Computed values

1. Co<sub>2</sub>Ni<sub>8</sub>Pd (C2/m, no. 12): r²SCAN Co 3d orbital occupancy per atom 7.7, band center ε_3d − E<sub>F</sub> of occupied Co states -2.99 eV, Ni 3d orbital occupancy per atom 8.8, band center ε_3d − E<sub>F</sub> of occupied Ni states -2.29 eV, Pd 4d orbital occupancy per atom 9.3, band center ε_4d − E<sub>F</sub> of occupied Pd states -3.76 eV
2. Tl<sub>3</sub>ZrBr<sub>6</sub> (P2<sub>1</sub>/c, no. 14): r2SCAN+rVV10 Tl 6s orbital occupancy per atom 1.9, barycentre of the filled part of the Tl 6s band referenced to the valence band edge E<sub>v</sub> -5.97 eV, Tl 6p orbital occupancy per atom 0.8, Zr 4d orbital occupancy per atom 2.7, Br 4p orbital occupancy per atom 5.4, barycentre of the filled part of the Br 4p band referenced to the valence band edge E<sub>v</sub> -4.35 eV
3. α-V<sub>5</sub>As<sub>3</sub>: r²SCAN V 3d orbital occupancy per atom 4.1, band center ε_3d − E<sub>F</sub> of occupied V states -2.03 eV, As 4s orbital occupancy per atom 1.5, band center ε_4s − E<sub>F</sub> of occupied As states -12.71 eV, As 4p orbital occupancy per atom 3.8, band center ε_4p − E<sub>F</sub> of occupied As states -5.06 eV
4. YScBrCl<sub>2</sub> (C2/m, no. 12): r2SCAN+rVV10 Cl 3p orbital occupancy per atom 5.4, barycentre of the filled part of the Cl 3p band referenced to the valence band edge E<sub>v</sub> -5.35 eV
5. Mn<sub>5</sub>Fe<sub>5</sub>Si<sub>6</sub> (Amm2, no. 38): r²SCAN Mn 3d orbital occupancy per atom 6.0, band center ε_3d − E<sub>F</sub> of occupied Mn states -2.51 eV, Fe 3d orbital occupancy per atom 6.8, band center ε_3d − E<sub>F</sub> of occupied Fe states -2.81 eV, Si 3p orbital occupancy per atom 3.1, band center ε_3p − E<sub>F</sub> of occupied Si states -4.57 eV
6. Sr<sub>2</sub>Rh<sub>4</sub>ZnSn<sub>3</sub> (P-4m2, no. 115): r²SCAN Rh 4d orbital occupancy per atom 8.6, band center ε_4d − E<sub>F</sub> of occupied Rh states -2.30 eV, Zn 3d orbital occupancy per atom 10, band center ε_3d − E<sub>F</sub> of occupied Zn states -7.13 eV, Sn 5s orbital occupancy per atom 1.5, band center ε_5s − E<sub>F</sub> of occupied Sn states -7.92 eV
7. Gd<sub>2</sub>Si<sub>2</sub>O<sub>7</sub> (C2/m, no. 12): r²SCAN O 2p orbital occupancy per atom 5.1, barycentre of the filled part of the O 2p band referenced to the valence band edge E<sub>v</sub> -2.17 eV
8. Sc<sub>5</sub>Co<sub>4</sub>In (P4/mmm, no. 123): r²SCAN In 5p orbital occupancy per atom 2.5, band center ε_5p − E<sub>F</sub> of occupied In states -2.56 eV
9. Er<sub>7</sub>Ni<sub>2</sub>Te<sub>2</sub> (Imm2, no. 44): r²SCAN Er 5d orbital occupancy per atom 2.1, band center ε_5d − E<sub>F</sub> of occupied Er states -1.80 eV, Ni 3d orbital occupancy per atom 8.8, band center ε_3d − E<sub>F</sub> of occupied Ni states -2.10 eV, Te 5s orbital occupancy per atom 1.6, band center ε_5s − E<sub>F</sub> of occupied Te states -12.39 eV
10. C<sub>9</sub>H<sub>13</sub>Cl<sub>2</sub>CuN<sub>3</sub> (P-1, no. 2): r2SCAN+rVV10 C 2p orbital occupancy per atom 2.7, barycentre of the filled part of the C 2p band referenced to the valence band edge E<sub>v</sub> -5.63 eV, Cl 3p orbital occupancy per atom 5.7, barycentre of the filled part of the Cl 3p band referenced to the valence band edge E<sub>v</sub> -1.64 eV
11. Ba<sub>4</sub>AsS<sub>2</sub>Br (P2/m, no. 10): r2SCAN+rVV10 S 3p orbital occupancy per atom 5.5, barycentre of the filled part of the S 3p band referenced to the valence band edge E<sub>v</sub> -2.70 eV, Br 4p orbital occupancy per atom 5.8, barycentre of the filled part of the Br 4p band referenced to the valence band edge E<sub>v</sub> -5.11 eV
12. BaSr<sub>2</sub>SnN (P4/mmm, no. 123): r2SCAN+rVV10 Ba 5p orbital occupancy per atom 5.9, band center ε_5p − E<sub>F</sub> of occupied Ba states -12.86 eV, Sn 5s orbital occupancy per atom 1.7, band center ε_5s − E<sub>F</sub> of occupied Sn states -6.03 eV, Sn 5p orbital occupancy per atom 4.0, band center ε_5p − E<sub>F</sub> of occupied Sn states -0.53 eV
13. Ba10Sn5Te14S6 (Pm): r2SCAN+rVV10 Ba 5p orbital occupancy per atom 6.0, barycentre of the filled part of the Ba 5p band referenced to the valence band edge E<sub>v</sub> -12.61 eV, Sn 5s orbital occupancy per atom 1.3, barycentre of the filled part of the Sn 5s band referenced to the valence band edge E<sub>v</sub> -7.58 eV, Sn 5p orbital occupancy per atom 2.2, Te 5s orbital occupancy per atom 1.8
14. FeRuPt<sub>6</sub> (C2/m, no. 12): r²SCAN Fe 3d orbital occupancy per atom 6.4, band center ε_3d − E<sub>F</sub> of occupied Fe states -3.96 eV, Ru 4d orbital occupancy per atom 7.1, band center ε_4d − E<sub>F</sub> of occupied Ru states -2.94 eV, Pt 5d orbital occupancy per atom 8.9, band center ε_5d − E<sub>F</sub> of occupied Pt states -3.63 eV
15. AgVS<sub>2</sub> (P-6m2, no. 187): r²SCAN Ag 4d orbital occupancy per atom 9.8, barycentre of the filled part of the Ag 4d band referenced to the valence band edge E<sub>v</sub> -4.72 eV, V 3d orbital occupancy per atom 3.9, barycentre of the filled part of the V 3d band referenced to the valence band edge E<sub>v</sub> -2.34 eV, S 3p orbital occupancy per atom 4.6, barycentre of the filled part of the S 3p band referenced to the valence band edge E<sub>v</sub> -4.13 eV
16. SrMg<sub>2</sub>AuSn (I4mm, no. 107): r²SCAN Au 5d orbital occupancy per atom 9.8, band center ε_5d − E<sub>F</sub> of occupied Au states -4.76 eV, Sn 5s orbital occupancy per atom 1.7, band center ε_5s − E<sub>F</sub> of occupied Sn states -7.18 eV, Sn 5p orbital occupancy per atom 4.2, band center ε_5p − E<sub>F</sub> of occupied Sn states -1.78 eV
17. Ag<sub>3</sub>Sn<sub>2</sub>Ge<sub>3</sub>P<sub>6</sub> (I-43m, no. 217): r²SCAN Ag 4d orbital occupancy per atom 9.8, barycentre of the filled part of the Ag 4d band referenced to the valence band edge E<sub>v</sub> -4.99 eV, Sn 5s orbital occupancy per atom 1.6, barycentre of the filled part of the Sn 5s band referenced to the valence band edge E<sub>v</sub> -6.98 eV, Sn 5p orbital occupancy per atom 2.3, barycentre of the filled part of the Sn 5p band referenced to the valence band edge E<sub>v</sub> -4.10 eV
18. LaSc2Cu6 (P6/mmm): r²SCAN La 5d orbital occupancy per atom 2.7, band center ε_5d − E<sub>F</sub> of occupied La states -2.61 eV, La 4f orbital occupancy per atom 0.2, band center ε_4f − E<sub>F</sub> of occupied La states -1.95 eV, Sc 3d orbital occupancy per atom 1.8, band center ε_3d − E<sub>F</sub> of occupied Sc states -1.95 eV
19. ScAg<sub>4</sub>Sn (P6/mmm, no. 191): r²SCAN Sc 3d orbital occupancy per atom 1.9, band center ε_3d − E<sub>F</sub> of occupied Sc states -1.75 eV, Ag 4d orbital occupancy per atom 9.8, band center ε_4d − E<sub>F</sub> of occupied Ag states -4.91 eV, Sn 5s orbital occupancy per atom 1.6, band center ε_5s − E<sub>F</sub> of occupied Sn states -7.34 eV
20. Ba2Ag4SnBi3 (P-4m2): r2SCAN+rVV10 Ba 5p orbital occupancy per atom 6.0, band center ε_5p − E<sub>F</sub> of occupied Ba states -13.88 eV, Ag 4d orbital occupancy per atom 9.8, band center ε_4d − E<sub>F</sub> of occupied Ag states -4.87 eV, Sn 5s orbital occupancy per atom 1.7, band center ε_5s − E<sub>F</sub> of occupied Sn states -6.97 eV
21. MgScZrS<sub>4</sub> (Imma, no. 74): r²SCAN Sc 3d orbital occupancy per atom 1.6, Zr 4d orbital occupancy per atom 2.7, S 3p orbital occupancy per atom 4.9, band center ε_3p − E<sub>F</sub> of occupied S states -4.45 eV
22. VCr<sub>4</sub>Mn<sub>5</sub> (P4/mmm, no. 123): r²SCAN V 3d orbital occupancy per atom 3.9, band center ε_3d − E<sub>F</sub> of occupied V states -1.94 eV, Cr 3d orbital occupancy per atom 5.1, band center ε_3d − E<sub>F</sub> of occupied Cr states -2.78 eV, Mn 3d orbital occupancy per atom 5.6, band center ε_3d − E<sub>F</sub> of occupied Mn states -3.43 eV
23. Pd<sub>14</sub>PtSe (Amm2, no. 38): r²SCAN Pd 4d orbital occupancy per atom 9.3, band center ε_4d − E<sub>F</sub> of occupied Pd states -2.53 eV, Pt 5d orbital occupancy per atom 9.0, band center ε_5d − E<sub>F</sub> of occupied Pt states -2.91 eV, Se 4p orbital occupancy per atom 4.0, band center ε_4p − E<sub>F</sub> of occupied Se states -5.69 eV
24. MnPd6Ge (P4/mmm): r²SCAN Mn 3d orbital occupancy per atom 5.4, band center ε_3d − E<sub>F</sub> of occupied Mn states -2.91 eV, Pd 4d orbital occupancy per atom 9.3, band center ε_4d − E<sub>F</sub> of occupied Pd states -2.76 eV, Ge 4s orbital occupancy per atom 1.5, band center ε_4s − E<sub>F</sub> of occupied Ge states -8.56 eV